First-principles data

gas-phase dissociation c-C6H12 → C6H11 (SMILES [CH]1CCCCC1) + H, parent molecule: cyclohexane; r²SCAN-D4//ωB97X-D3(BJ) (remark: not checked against measurements); bond strength (BDE, 0 K): 3.93 eV
gas-phase dissociation SnH2(OMe) → SnH(OMe) + H; B2GP-PLYP-D3(BJ)//ωB97X-D3(BJ) (remark: not checked against measurements); bond strength (BDE, 0 K): 1.36 eV
the gas-phase dissociation CClI → CCl + I; CCSD(T)//ωB97X-D3(BJ) (remark: not checked against measurements); bond strength (BDE, 0 K): 1.90 eV
gas-phase dissociation TiCl3(SMe) → TiCl2(SMe) + Cl; CCSD(T)//ωB97X-D3(BJ) (remark: not checked against measurements; some of this molecule's thresholds have a large triples correction); bond strength (BDE, 0 K): 4.20 eV
the gas-phase dissociation YH2(OH) → YH(OH) + H; r²SCAN-D4//ωB97X-D3(BJ) (remark: not checked against measurements); bond strength (BDE, 0 K): 2.88 eV
unimolecular gas-phase decomposition of Re(NH₂) to Re + NH₂; r²SCAN-D4//ωB97X-D3(BJ) (remark: not checked against measurements); bond strength (BDE, 0 K): 2.85 eV
gas-phase dissociation InMe2(OSiH3) → InMe2 + SiH3O; r²SCAN-D4//ωB97X-D3(BJ) (remark: not checked against measurements); bond strength (BDE, 0 K): 4.09 eV
unimolecular decomposition of SiHClBr₂(g) to SiHClBr(g) and Br(g); CCSD(T)//ωB97X-D3(BJ) (remark: not checked against measurements); bond strength (BDE, 0 K): 3.91 eV
the gas-phase dissociation AlMe(acac) → Al(acac) + CH3, acac: acetylacetonato; r²SCAN-D4//ωB97X-D3(BJ) (remark: not checked against measurements); bond strength (BDE, 0 K): 2.04 eV
SiF(SH) → SiF + SH (gas phase); r²SCAN-D4//ωB97X-D3(BJ) (remark: not checked against measurements); bond strength (BDE, 0 K): 3.73 eV
unimolecular decomposition of IrHF(g) to IrH(g) and F(g); B2GP-PLYP-D3(BJ)//ωB97X-D3(BJ) (remark: not checked against measurements; a ground state's spin is unsure); bond strength (BDE, 0 K): 3.86 eV
NiBr(NH₂) → NiBr + NH₂ (gas phase); CCSD(T)//ωB97X-D3(BJ) (remark: not checked against measurements); bond strength (BDE, 0 K): 3.12 eV
gas-phase dissociation RhCp(OH2) → RhCp + H2O; PBE0-D3(BJ)//ωB97X-D3(BJ) (remark: not checked against measurements); bond strength (BDE, 0 K): 0.54 eV
Ca(OH)₂ → Ca(OH) + OH (gas phase); PBE0-D3(BJ)//ωB97X-D3(BJ) (remark: not checked against measurements); bond strength (BDE, 0 K): 4.43 eV
gas-phase dissociation GaF3(OMe2) → GaF2(OMe2) + F; ωB97M-V//ωB97X-D3(BJ) (remark: not checked against measurements); bond strength (BDE, 0 K): 5.54 eV
the gas-phase dissociation ZnCl(hfac) → ZnCl + hfac, hfac: hexafluoroacetylacetonato; r²SCAN-D4//ωB97X-D3(BJ) (remark: not checked against measurements); bond strength (BDE, 0 K): 4.20 eV